Simulation summary

According to r2SCAN meta-GGA, Ti19Si8 (Cmmm) has a total magnetic moment per atom of 0.0 μB per atom.

At the r2SCAN meta-GGA level, rutile GeO2 (P42/mnm) shows a total magnetic moment per atom of 0.0 μB per atom.

According to r2SCAN+rVV10, TeO3 (P42/mnm, #136) has a total magnetic moment per atom of 0.0 μB per atom.

According to r2SCAN meta-GGA, Sc3MgN (Pm-3m, #221) has a total magnetic moment per atom of 0.0 μB per atom.

According to r2SCAN+rVV10, BeGeN2 (Pna21) has a total magnetic moment per atom of 0.0 μB per atom.

According to r2SCAN meta-GGA, Sc6Sn2N (Fm-3m, #225) has a total magnetic moment per atom of 0.5 μB per atom.

According to r2SCAN meta-GGA, Sc2NbMoC3H (R3m, #160) has a total magnetic moment per atom of 0.0 μB per atom.

According to r2SCAN meta-GGA, YGa2 (P42/mmc, #131) has a total magnetic moment per atom of 0.0 μB per atom.